{"formula": "InGaNSb(100)", "sg": "#31", "case": "11.5 Å thick layer", "xc": "GAM", "ionization potential [eV]": 4.49}
{"formula": "Ag3BrI2(010)", "sg": "#44", "case": "6.7 Å thick layer", "xc": "HSE06", "remark": "doubtful", "ionization potential [eV]": 6.44}
{"formula": "In4AlN2As3", "sg": "R3m", "case": "(11-20) surface, 7.8 Å film", "xc": "BEEF-vdW", "ionization potential [eV]": 5.22}
{"formula": "Ba2PdPH(010)", "sg": "#11", "case": "6.6 Å thick layer", "xc": "PBEsol", "ionization potential [eV]": 2.66}
{"formula": "BaPdS2", "case": "(110) surface slab, ~11 Å thick, outermost Ba replaced by Ca", "xc": "WC", "ionization potential [eV]": 4.21}
{"formula": "MnS2", "case": "sheet", "xc": "HSE06", "ionization potential [eV]": 6.10}
{"formula": "MgPb4Se5", "sg": "C2/m", "case": "(100) surface, 12.2 Å film", "xc": "HSE06", "ionization potential [eV]": 4.69}
{"formula": "Pb5CdS6", "sg": "C2/m", "case": "(010) surface, 12.3 Å film", "xc": "HISS+SOC", "ionization potential [eV]": 5.25}